First-principles data

amorphous HfO2 on monolayer MoS2, O atom (bonded to 2 Hf at 1.91 to 1.97 Å with an angle of 122°; 2.3 Å from the defect's centre; 1.2 Å into the amorphous HfO2 from the interface) at an O vacancy (charge +2; 3.1 Å into the amorphous HfO2 from the interface) in a stack by HSE06 ΔSCF on HSE06+D3(BJ) geometries (remark: atoms' shifts narrowly missed their lab check; one small model of the interface) -> O 1s core-electron binding energy shift (ΔCEBE), zeroed at the interior average of the amorphous HfO2 film without the defect -0.02 eV
(10-10) surface of GaN, capped with one NH2 per top-layer Ga and one H per top-layer N, after uptake of 8.1 HCl per nm², 0.99 nm² surface cell by RPBE//r2SCAN+rVV10 -> vacuum potential energy step change from the unmodified surface, relative to the deep-slab potential 1.73 eV
monoclinic zirconia (P2_1/c, No. 14), lanthanum–niobium defect pair (La_Zr–Nb_Zr), charge -1, spin 1/2, about C1 symmetry, nucleus: Zr with 7 O at 2.06 to 2.27 Å, 3.4 Å from the atom with the most spin by DD-PBE0 on HSE06 geometries (remark: not checked against measurements) -> e²qQ/h (⁹¹Zr) -23.6 MHz
4H-silicon carbide, boron–fluorine defect pair (B_Si–F_i), 4H polytype, charge -1, spin 1/2, on the quasi-cubic site of Si, about C1 symmetry, nucleus: F with 1 B at 1.39 Å, part of the defect, 1.9 Å from the atom with the most spin by DD-PBE0 on HSE06 geometries (remark: this charge is never the stable one) -> Fermi contact hyperfine constant for ¹⁹F 1199 MHz, ¹⁹F dipolar hyperfine coupling T (A∥ = A_iso + 2T) 124 MHz, spin-up minus spin-down electron count in the atom's Voronoi cell 0.078 electrons
a-InGaZnO (In:Ga:Zn = 1:3:6), O atom (bonded to 1 In, 1 Ga and 2 Zn at 1.83 to 2.53 Å), defect-free, melt-quenched sample 5 by LAK on r2SCAN geometries (remark: such values missed their lab check; a learned potential made the glass) -> ¹⁷O C_Q 4.44 MHz
amorphous Ga-Zn oxide (Ga:Zn = 5:1), O atom (bonded to 2 Ga and 1 Zn; 3.07 Å from the defect) at interstitial H (charge -1; as a hydroxyl; nearest metals Ga at 2.5 Å, Ga at 2.5 Å, Ga at 2.5 Å, Zn at 2.6 Å and Ga at 3.2 Å) by r2SCAN (remark: not checked against measurements; a learned potential made the glass; metals trap two of the electrons; without the cell's charged background, about 0.2 eV higher per unit of positive charge; with the core hole its sign may differ) -> O 1s binding energy shift without final-state effects, relative to the O average in the defect-free film -0.75 eV, initial-state ΔBE(O 1s) vs. the same atom without the defect -0.21 eV
orthorhombic antipolar Hf0.25Zr0.75O2 (space group No. 61, Pbca) containing titanium on 3.12% of its cation sites, fully relaxed, single Zr24Hf7TiO64 SQS by LDA (remark: not checked against measurements) -> shortest lattice parameter of the pseudocubic cell 4.967 Å, second-longest pseudocubic lattice parameter 5.016 Å, longest pseudocubic lattice parameter 5.195 Å
Si-rich a-SiN:H with 13 at.% H (Si52N56H16 model), reaction Si-N + HCl → Si-Cl + H-N of one molecule with one Si-N bond, at the barrier top, for a typical 1.75 Å bond whose attacked Si has 1 H and 3 N neighbours and whose leaving N has 3 Si neighbours at 108° and 133° to the bond by r2SCAN+rVV10 (remark: the glass is a bond-switching model; the highest of 2 saddles) -> imaginary wavenumber ν̃‡ with the spectator glass atoms fixed 1087 cm^-1, distance between the attacked Si and the leaving N 1.83 Å, separation between the Si under attack and the incoming molecule's Cl 3.06 Å, distance between the attacking molecule's chlorine and the transferring hydrogen 1.59 Å, distance d(N–H) between the leaving and transferred atoms 1.37 Å
gallium arsenide, iridium substituting for gallium (Ir_Ga), q = +1, 1 unpaired spin, defect density 1e20 cm⁻³, without phonon-carrier scattering by HSE06 (partly with r2SCAN force constants) + T-matrix and Boltzmann transport (remark: the same calculation in r2SCAN missed its lab check on dopants that give free carriers; the defect's scattering is probably a little low; leaves out scattering by the defect's spin or reorientation; rough, as its electronic state depends on the k-points) -> lattice thermal conductivity κ_L at 200 K 18.7 W/mK, lattice thermal conductivity κ_L at 400 K 12.6 W/mK, lattice thermal conductivity κ_L at 600 K 9.57 W/mK
freestanding (0001)-oriented film of wurtzite ZnO (P63mc, 7 cation layers thick), 2×2 surface cell, positive face with 2 OH⁻ added, negative face with 2 H⁺ added, 1 Be replacing Zn per 36 Å² cell, located in the positive face's outermost cation layer by LDA on r2SCAN+rVV10 geometries (remark: the same calculation in r2SCAN+rVV10 missed its lab check) -> Be dopant segregation energy referenced to the mid-film position, negative for favorable segregation -0.150 eV per Be
B-Nb2O5 (C2/c), Ag on Nb's site by r2SCAN with HSE06 band edges (remark: a further charge may be stable) -> maximum stable charge state 6 e, lower end of the stable charge-state range -4 e
bond cleavage in CH3CH(CH3)OH* yielding CH3C(CH3)OH* and H* on the (111) facet of Rh after preadsorption of 1.9 C5H4Et per nm², surface cell area 1.57 nm² by RPBE//rev-vdW-DF2 (remark: it binds differently on the clean surface; the clean surface's cell may differ in width) -> E_TS(covered) − E_TS(clean), both relative to the gas phase -0.18 eV
HZO (Pc, No. 7), aluminum–fluorine defect pair (Al_Zr–F_O), polar orthorhombic phase, Hf and Zr in alternate (001) planes, charge +1, spin 1/2, on the O site with 2 Hf and 1 Zr at a mean 2.11 Å, about C1 symmetry, nucleus: Al with 5 O at 1.87 to 1.97 Å, part of the defect, 1.89 Å from the atom with the most spin by HSE06 (remark: a lower, rearranged state exists; the isotropic part lacks core polarization) -> principal ²⁷Al hyperfine coupling of smallest magnitude -32.1 MHz, intermediate-magnitude principal component of A(²⁷Al) -34.1 MHz, ²⁷Al principal hyperfine constant A_ii (largest in magnitude) -35.2 MHz
CH3CH2OH* → CH2CH2OH* + H* on ethylbenzene-precovered Mo(110) (1.7 molecules/nm²), 1.75 nm² cell, PhEt: ethylbenzene by RPBE//rev-vdW-DF2 (remark: not checked against measurements; the search may have missed a lower arrangement of the layer) -> reaction energy E_rxn, non-interacting separate adsorbates -0.06 eV
α-cristobalite SiO2(101) with a single-silanol density of 4.9 nm⁻², band of the rock of CH3 bonded to O (4 modes per cell) at the reacting site after the step O-Hf(OMe)3* + H2O → O-Hf(OH)(OMe)2* + MeOH (earlier: Hf(OMe)4 monomer binds at O-H and loses OMe as MeOH), cell area 1.6 nm² by r2SCAN+rVV10 (remark: such values missed their lab check in r2SCAN+rVV10; the product may have lower forms) -> harmonic wave number of the lowest-energy mode in the band 1175 cm^-1, harmonic frequency ω of the band's highest-frequency mode 1184 cm^-1
reaction of HF with AlCl2(H2O)–NHAl(OH)2(H2O) (model compound for AlN) that cleaves the Al–N linkage in aqueous solution, 3 additional explicit water molecules, 1 M etchant, pathway in which the metal first binds the incoming group by ωB97M-V/SMD//B3LYP-D4 (remark: this method missed its lab check; the metal has fewer neighbors than in many solids, so may react far more easily than its film; the metal may hold too few waters; ωB97M-V's barriers on metals are below measured ones; forms with a further bridge, which can be much lower, were left out) -> gas-phase electronic contribution to the activation free energy at 25 °C 55.0 kJ mol⁻¹, continuum solvation component of the Gibbs free energy barrier at 25 °C 21.9 kJ mol⁻¹, ΔZPE‡ at 25 °C -11.7 kJ mol⁻¹, thermal enthalpy component of the free energy barrier at 25 °C 0.2 kJ mol⁻¹, entropy term (-TΔS) of the free energy barrier at 25 °C -2.1 kJ mol⁻¹
atomic Mo on a single ZrS2 sheet (1T polytype, isolated adatom) by r2SCAN+rVV10 -> adatom–S bond length (shortest) at the most stable site 2.32 Å, Δz from the clean surface's topmost atom, at the most stable binding site 0.73 Å, Bader charge at the lowest-energy site 0.73 e, unsigned Hirshfeld spin moment of the adatom in its ground-state adsorption site 0.00 μ_B
an extra F atom in amorphous W2N, mean over cells, no tunneling by r2SCAN + harmonic transition-state theory (remark: not checked against measurements; a cell of the glass isn't fully settled; the settled glass's own saddles weren't calculated, which makes the barrier unsure; a most stable site has a host atom moved to another place, and a lower one may have been missed; leaves out a cell with no converged saddle; for H in metallic glasses such barriers are mostly above the measured ones; a learned potential made the glass; may be off by several orders of magnitude) -> base-10 logarithm of the diffusivity in m²/s at 25 °C -58.7, base-10 logarithm of the diffusivity in m²/s at 100 °C -48.3, base-10 logarithm of the diffusivity in m²/s at 400 °C -29.9
slab model of the orthorhombic Pbcn HfO2 (111) surface (free-standing, 5 cation layers), indices defined for lattice constants 4.9, 5.7, 5.2 Å, nothing adsorbed by r2SCAN on r2SCAN+rVV10 geometries (remark: not checked against measurements; it may have no barrier to the lower form; only metastable) -> γ_surf (mean of both faces) 1.49 J/m^2, relative energy with the bulk monoclinic (P21/c) phase set to zero 539.5 meV per cation, absolute vacuum-level difference between the two surfaces 0.00 eV
hydroxylated α-Al2O3(0001) surface with 15.3 bridging OH groups per nm², O atom (in a molecule with no bond to the surface; bonded to P; accepting 2 H bonds from O) of intact adsorbed BuPO3H2, θ = 0.73 nm⁻² by PBEsol ΔSCF on r2SCAN+rVV10 geometries (remark: not checked against measurements) -> core-level O 1s binding-energy shift (relative to O bonded to P in gaseous BuPO3H2) -1.52 eV
Ga3AlP4 (P-43m, No. 215), chromium substituting for gallium (Cr_Ga), ordered phase of the alloy by r2SCAN -> N_unpaired (q = +1) 2, N_unpaired (q = 0) 3, N_unpaired (q = -1) 4, N_unpaired (q = -2) 5, Cr site-projected magnetic moment inside the PAW augmentation sphere, defect charge +1 2.29 μ_B, Cr site-projected magnetic moment inside the PAW augmentation sphere, defect charge 0 2.73 μ_B
ruthenium monosilicide (Pm-3m, No. 221), nickel substituting for silicon (Ni_Si) by RPBE on r2SCAN geometries (remark: not checked against measurements; may not be converged with the cell's size) -> dissolution energy of Ni with elemental bulk Ni and Si as reference states 0.88 eV
intermediate formed during F⁻-induced Sn–O scission of the SnO2 model cluster Sn(OH)F2-OSn(OH)3 in water, 3 further explicit waters, etchant at 1 mol/L, a path on which the metal first binds the new group; at this point: with the bond whole and a new group other than water on the metal by B3LYP-D4/C-PCM -> length of the Sn–O bond to the leaving group 2.138 Å
amorphous InGaO_x (In/Ga = 1/2), In atom (neighbours O at 2.05, 2.11, 2.17, 2.17 and 2.24 Å; nearest metal Ga at 3.13 Å), defect-free, melt-quenched sample 6 by r2SCAN (remark: not checked against measurements; a learned potential made the glass) -> In 1s binding energy shift without final-state effects, relative to the In average in the defect-free film 0.24 eV